Simulation summary

Y3CuAl3Ge2 in P-62m, No. 189; DFT (r2SCAN); unsigned quadrupole coupling constant (QCC) of Ge: 47.5 MHz; highest NQR transition frequency for Ge: 7.91 MHz
SrCuP2 in Cmcm; DFT (r2SCAN); unsigned quadrupole coupling constant (QCC) of Cu: 6.39 MHz; highest NQR transition frequency for Cu: 3.26 MHz